compound; space group; system; theory; remark; result
alpha-alumina; R3̄c; C_O-Cl_O pair, defect charge of +1; DFT (r2SCAN); -; "Bader charge of Al (one atom 1.8 Å from the defect's centre) 2.46 e; Bader charge of Al (one atom 2.3 Å from the defect's centre) 2.48 e; Bader charge of Al (one atom 2.4 Å from the defect's centre) 2.47 e; Bader charge of O (one atom 2.4 Å from the defect's centre) -1.65 e; Bader charge of O (mean over 2 atoms 2.5 Å from the defect's centre) -1.67 e; Bader charge of O (one atom 2.6 Å from the defect's centre) -1.67 e"
aluminum nitride; -; vanadium-for-aluminum substitution, charge +2, atom: Al with 4 N at 1.87 to 1.98 Å, 3.1 Å from the defect; DFT (r2SCAN); -; "Bader charge of Al (ground state) 2.40 e; change in the Bader charge of Al (from the perfect crystal) 0.00 e"
clean RuAl(110); -; "surface Al atom (bonded to 6 Ru and 3 Al, and to Cl of the adsorbate; level with the adsorbate-free surface's top heavy atom) beside reacted WOCl4 (split into Cl3OW (on Al and Ru) and Cl (on Al and Ru)), 1.00 nm⁻² coverage"; r2SCAN on r2SCAN+rVV10 geometries; other products may be lower; "Bader charge of Al (ground state) 1.89 e; Bader charge of Al (with the core hole, counting its charge) 0.57 e"
clean NiAl(110); -; "surface Al atom (bonded to 6 Ni and 3 Al, and to 2 O of the adsorbate; 0.1 Å above the adsorbate-free surface's top heavy atom) beside reacted H2O2 (split into 2 × OH (on Al and Ni)), 1.08 nm⁻² coverage"; r2SCAN on r2SCAN+rVV10 geometries; other products may be lower; "Bader charge of Al (ground state) 2.00 e; Bader charge of Al (with the core hole, counting its charge) 0.98 e"